First-principles data

Al(N(CH3)2)2Cl adsorbed on Al/Cu-terminated η2-CuAl(001) (axes b < c < a) was studied in optB88-vdW//rev-vdW-DF2 (remark: the same calculation in rev-vdW-DF2 missed its lab check), where its surface binding energy of the adsorbate, E$_b$ (negative if bound) equals -3.40 eV and its formation energy referenced to solid Al and gas-phase CH$_4$, NH$_3$, HCl and H$_2$ equals -1.54 eV. Cl_ad on the Si-terminated TaSi$_2$(10$\bar{1}$2) slab already bearing 3.9 N(CH$_3$)$_2$ adsorbates per nm² (1.53 nm² surface supercell) was studied in r²SCAN+rVV10//rev-vdW-DF2 (remark: the same calculation in rev-vdW-DF2 missed its lab check on clean surfaces), where its surface binding energy of the adsorbate, E$_b$ (negative if bound) equals -3.60 eV and its adsorption energy penalty vs. the clean surface (positive = weaker binding) equals 0.13 eV. octafluorocyclobutane adsorbed on Si(100)-(2×1), with one NH2 and one H on each dimer, and every NH2 on the same side of the row (coverage 0.85 per nm², intact) was studied in RPBE-D3//r²SCAN+rVV10 (remark: not checked against measurements), where its adsorption energy, negative when adsorption is favourable equals -0.19 eV. Within rev-vdW-DF2//r²SCAN+rVV10, CHF$_3$ on an isolated monolayer of WS$_2$ (not dissociated, surface concentration 0.72E14 cm-2) (remark: not checked against measurements) is found to have an adsorption energy, negative when adsorption is favourable of -0.16 eV.